gaseous MoCl(CO)3, name: tricarbonylchloromolybdenum | PBE0-D3(BJ)//ωB97X-D3(BJ) (remark: not checked against measurements) | ionization energy without geometry relaxation 8.78 eV | adiabatic ionisation energy 8.42 eV | vertical electron affinity (VEA) 3.03 eV | adiabatic electron affinity 3.45 eV | anion vertical detachment energy 3.78 eV
amorphous In-Ga-Zn oxide (In:Ga:Zn = 2:2:1), O atom (bonded to 1 In, 1 Ga and 1 Zn; 3.15 Å from the defect) at interstitial H (charge -1; as H on metal; nearest metals Ga at 1.6 Å, In at 1.9 Å, Ga at 2.7 Å, Zn at 3.1 Å and Ga at 3.2 Å) | DFT-r2SCAN (remark: such values missed their lab check; a learned potential made the glass; usually not the lowest form at this charge) | ¹⁷O quadrupole coupling C_Q (eQV_zz/h) 4.46 MHz | quadrupolar asymmetry parameter ηQ 0.33
reaction Si(OH)(CH3)3 + HF → CH4 + SiF(OH)(CH3)2 in aqueous solution, 1 M undissociated species in pure water, implicit solvent only | PBE0-D3(BJ)/SMD//B3LYP-D4 (remark: checked against only a few measurements; the continuum hydrates HF too weakly) | Gibbs free energy of reaction at 25 °C -140.6 kJ mol⁻¹
hydrogen-terminated silicon (110) with one Si-H bond per top-layer atom, etch step (*Si)(*SiH)2SiF + HF(g) + HF(g) → (*Si)(*SiH)SiF2 + *SiH2 + HF(g) (HF breaking the Si-Si chain bond, with a second HF as the proton's relay), cell area 1.25 nm² | HSE06-D3(BJ)//r²SCAN+rVV10 with a CCSD(T) cluster correction (remark: r2SCAN+rVV10 missed its lab check on barriers; a lower path may exist) | reaction barrier measured from the adsorbed initial state 2.62 eV | TS energy relative to isolated reactants 2.03 eV | reverse barrier from the adsorbed products 2.59 eV